| Compound | Space group | Case | Theory | Remark | Result | lab value |
|---|---|---|---|---|---|---|
| Mo2Ti | I4/mmm | - | r2SCAN+SOC | - | volume per atom 15.7 Å³/atom | - |
| MoMgF6 | C2/m | sheet, layer number N = 1 | HLE16 | - | E_vac − E_VBM 9.26 eV | - |
| Na2CdBr4 | Cmmm | Rb substituting for Na, 1 in 8 | HSE06 | - | calculated largest gap near EF 4.343 eV; calculated HOMO-LUMO gap 4.343 eV | - |
| Ba3Ru2ZnO9 | P-3m1 | - | PBEsol | - | DOS within ~0.4 eV of EF 0.597 states/eV per atom | - |
| InBi3Te4 | I4/mmm | - | HSE06 | doubtful | DOS within ~0.4 eV of EF 0.437 states/eV per atom | - |
| UTl3 | Pm-3m | - | LDA | - | DOS within ~0.4 eV of EF 1.748 states/eV per atom; maximum local spin moment 2.471 μ_B | ordered moment 1.6 μB (AuCu3 type, for U, neutron diffraction or Mössbauer) |
| Zn3Hg2S4Se | Cm | (0 1 0) slab, 5.9 Å thick film | BEEF-vdW | - | EA 4.47 eV | - |
| Zn4Hg2SeTe5 | Cm | - | HSE06 | - | calculated largest gap near EF 1.097 eV; calculated HOMO-LUMO gap 1.097 eV | - |
| InB4Sb5 | Cm | neutral indium on the antimony site (next to 3 B), 30-atom supercell, referenced to the pure elements | SevenNet-0 (machine-learned potential) | - | formation enthalpy 0.66 eV | - |
| La3NbO7 | C2221 | W substituting for Nb, 1 in 4 | r2SCAN | doubtful: two programs disagree under PBEsol | ΔE_sub 2.89 eV | - |
| TaLaN2O | Pbcm | (0 1 0) slab, 11.2 Å thick film | PBEsol | - | calculated E_gap 1.60 eV | bulk TaLaN2O (perovskite): optical gap 2.0 eV (powder, 298 K, diffuse reflectance onset) |
| Y6C2PS3 | C2/m | - | HSE06 | - | DOS within ~0.4 eV of EF 0.149 states/eV per atom | - |
| CoAuF6 | - | nickel substitutional on cobalt in a sheet, substituted fraction x = 1/4 | vdW-DF-cx | - | total spin magnetic moment of the cell 13 μ_B; maximum local spin moment 2.924 μ_B | - |
| AlSiO3 | P-31m | (10-10) slab, 16.4 Å thick film | HISS | - | EA 1.46 eV | - |
| Ga8RhSc2 | P4/mmm | neutral vacancy on the gallium sublattice (site 1 of 3), 33-site supercell | r2SCAN+D3(BJ)-ATM | - | DOS within ~0.4 eV of EF 0.297 states/eV per atom | - |
| Rb2SbF5 | Cmcm | - | SevenNet-l3i5 (machine-learned potential) | - | volume per atom 20.3 Å³/atom | - |